Crystal, Space group, Case, Theory, Result
SnPt₂Se₆, "C2/m, #12", "uniaxial [010] strain of +1%, laterally clamped", r2SCAN+D3(BJ), avg. NN distance r_NN 2.531 angstrom; shortest Pt–neighbor distance in the first coordination shell 2.502 angstrom; distance from Pt to its farthest first-shell neighbor 2.525 angstrom
NaLiRaSnSe4, I-4, "-2.4% biaxial strain in the (001) plane, other dimensions held", HSE, avg. NN distance r_NN 2.664 angstrom; shortest Ra–neighbor distance in the first coordination shell 3.374 angstrom; distance from Ra to its farthest first-shell neighbor 3.533 angstrom
Pb₄Sn₃S₆Se, "Cm, #8", "uniaxial [010] strain of +2%, laterally clamped", HSE, avg. NN distance r_NN 2.798 angstrom
HfZrSnS₃Se₃, "Cm, #8", using the HfZrTiS₃Se₃ cell parameters, r2SCAN+D3(BJ), avg. NN distance r_NN 2.561 angstrom; ⟨d⟩ from the Sn site to its 6 NNs 2.615 angstrom
antiperovskite Ca3SnO, Pm-3m, "+1.5% biaxial strain in the (110) plane, other dimensions held", r²SCAN, avg. NN distance r_NN 2.631 angstrom; shortest O–neighbor distance in the first coordination shell 2.431 angstrom; distance from O to its farthest first-shell neighbor 2.450 angstrom
Gd₂Mn₂O₇, "C2/m, #12", using the Gd₂Ti₂O₇ cell parameters, GGA-PBEsol, avg. NN distance r_NN 1.871 angstrom; ⟨d⟩ from the Mn site to its 4 NNs 1.782 angstrom
TiSSe, -, "sheet, +1% uniaxial strain in its plane, at right angles to a shortest lattice vector", GGA-PBEsol, avg. NN distance r_NN 2.443 angstrom; thickness t measured between outermost atomic centres 2.959 angstrom; shortest S–neighbor distance in the first coordination shell 2.389 angstrom; distance from S to its farthest first-shell neighbor 2.393 angstrom; resulting in-plane strain in the transverse direction -0.228 %
Y₄Ir₃Au, "P4/mmm, #123", "uniaxial [100] strain of +3%, laterally clamped", r²SCAN, avg. NN distance r_NN 2.995 angstrom; shortest Y–neighbor distance in the first coordination shell 2.961 angstrom; distance from Y to its farthest first-shell neighbor 3.499 angstrom
Sr2IrRhZn4, Amm2, on the lattice of Ca2IrRhZn4, r²SCAN, avg. NN distance r_NN 2.624 angstrom; average distance from the Sr site to its first coordination shell 3.274 angstrom
TiSnS₂Se₂, "Cm, #8", "uniaxial [010] strain of -2.4%, laterally clamped", r2SCAN+D3(BJ), avg. NN distance r_NN 2.499 angstrom; shortest Sn–neighbor distance in the first coordination shell 2.548 angstrom; distance from Sn to its farthest first-shell neighbor 2.687 angstrom
SnO, P63mc, on the lattice of PbO, r2SCAN+rVV10, avg. NN distance r_NN 2.113 angstrom; ⟨d⟩ from the Sn site to its 4 NNs 2.312 angstrom
Ag2SiSeTe2, Cmc21, "+1.6% biaxial strain in the (100) plane, other dimensions held", r²SCAN, avg. NN distance r_NN 2.535 angstrom; shortest Si–neighbor distance in the first coordination shell 2.373 angstrom; distance from Si to its farthest first-shell neighbor 2.492 angstrom
Au₅Sn, "R32, #155", "ε_biax = +3% in the (0001) plane, all other strains zero", r²SCAN, avg. NN distance r_NN 2.960 angstrom; shortest Au–neighbor distance in the first coordination shell 2.950 angstrom; distance from Au to its farthest first-shell neighbor 3.095 angstrom
PbMgSn₂SeS₃, "Cm, #8", using the PbCdSn₂SeS₃ cell parameters, GGA-PBEsol, avg. NN distance r_NN 2.718 angstrom; ⟨d⟩ from the Mg site to its 6 NNs 2.714 angstrom
ordered Ge₆.₅Si₀.₅C, "Cm, #8", "uniaxial [001] strain of -3%, laterally clamped", r²SCAN, avg. NN distance r_NN 2.217 angstrom; shortest Si–neighbor distance in the first coordination shell 2.308 angstrom; distance from Si to its farthest first-shell neighbor 2.400 angstrom
ordered Ga₀.₈Al₀.₂P₀.₄As₀.₆, "Imm2, #44", "ε_biax = +2.4% in the (010) plane, all other strains zero", r²SCAN, avg. NN distance r_NN 2.443 angstrom; shortest Ga–neighbor distance in the first coordination shell 2.410 angstrom; distance from Ga to its farthest first-shell neighbor 2.490 angstrom